{"formula": "Au2Hg2Pd4Sb", "sg": "Cmmm", "case": "(0 1 0) face", "xc": "r²SCAN", "surface energy [J/m²]": 0.62}
{"formula": "Ag3TaTe4", "sg": "P-43m", "xc": "r²SCAN", "volume [Å³ per atom]": 33.5}
{"formula": "CLa3Sb", "sg": "P6_3/mmc", "case": "(11-20) face", "xc": "r²SCAN", "surface energy [J/m²]": 0.64}
{"formula": "2H-Se2V", "sg": "P6_3/mmc", "xc": "rev-vdW-DF2", "remark": "the magnetic order is undecided", "largest atomic moment [μB]": 0.80, "magnetisation [T]": 0.17, "size of the spin polarisation at Fermi level [%]": 39, "lead of parallel spins over the best other order [meV per magnetic atom]": 1}